{"formula": "BaCaH2N2", "sg": "I4_1md", "xc": "RPA@r²SCAN", "enthalpy of formation [eV/atom]": -0.65}
{"formula": "YCu4Al2", "sg": "I4/mmm", "xc": "PET-OMat-S (machine-learned potential)", "volume per atom [Å³/atom]": 15.0}